Simulation summary

According to SG4, In2Ga3As4Sb [R3m] (+2% biaxial strain in the (0001) plane, other dimensions held) has a strain energy per atom of 8.125 meV atom⁻¹ and an average in-plane stress (tensile positive) of 2.494 GPa. According to PBEsol+D3(BJ), Mg2Cd3Se3Te2 [No. 160] has a hole conductivity effective mass (directional harmonic mean) of 0.262 m₀. According to optB88-vdW, KLaTl2I6 [No. 146] has a calculated minimum direct band gap of 2.814 eV. At the DFT-PBEsol level, K2Li4LaAcAs4 [No. 12] ((001) plane strained biaxially by +1%) shows a lowest zone-center optical phonon frequency (negative if imaginary) of 65.79 cm-1.